Simulation summary

With HSE06 ΔSCF on r2SCAN+rVV10 geometries, we obtain for a surface Ga atom (bonded to 5 O; 4.4 Å below the adsorbate-free surface's top heavy atom) beside intact adsorbed SiHCl3 on amorphous InGaZnO4 with 6.9 OH groups/nm² (coverage 0.86 per nm²) (remark: its lab check passed, but had no case like this; one small patch, and a learned potential made the glass; the surface is metastable, as it has a lower form; its calibration, in a metal, may not carry over; at best metastable, as a reacted form is lower; a bond of the surface opens) a Ga 2p3/2 core-level binding energy (CLBE, from the surface's pre-adsorption vacuum level, aligned to one measured peak) of 1121.98 eV. With r2SCAN+rVV10, we obtain for a top Si atom (originally bonded to 4 O) carrying 1 OCH3 (the surface has 1 H on its O atoms) on a-SiO2, 1.4 free OH per square nanometre (1.45 nm² cell) (remark: one patch of a glass that a learned potential made; the site is in a strained three-membered ring; the surface is metastable, as it has a lower form) a Bader net atomic charge (NAC) of Si of 3.34 e, a sum of the Bader charges of the ligands of -0.81 e, a Δz(Si), outward positive of -0.26 Å, a smallest bond length linking the silicon atom to the surface of 1.60 Å and a number of bonds still linking the Si atom to the surface of 2.